Computed values

ClF3 bound to hydroxylated bixbyite-phase In2O3(111), areal density of bridging OH 3.4/nm², adsorbed as the whole molecule, 0.56 per square nanometre by r2SCAN+rVV10 (remark: partly dissociated, with a bond stretched by over 18%; at best metastable, as a reacted form is lower in r2SCAN+rVV10) → deformation energy of the surface 0.75 eV, E(adsorbate in adsorbed geometry) − E(relaxed free adsorbate) 1.31 eV, interaction energy between the deformed adsorbate and the deformed surface -3.94 eV, dispersion component of the adsorption energy from the nonlocal correlation functional -0.26 eV, change in zero-point energy upon adsorption 0.02 eV, highest harmonic wavenumber of the adsorbate 646 cm^-1